Formula	Space group	Case	Method	Result
ordered Sc₀.₅Al₀.₅N	I4₁/amd	+1.6% equibiaxial strain in (001), other strain components zero	PBEsol	energy relative to the unstrained cell 6.809 meV/atom; mean in-plane stress, positive in tension 7.258 GPa
AlB₃Sb₄	P4̄3m	strained +2.25% in shear between [001] and [110]	CHGNet 0.3.0 (machine-learned potential)	energy relative to the unstrained cell 0.316 meV/atom; shear stress 0.188 GPa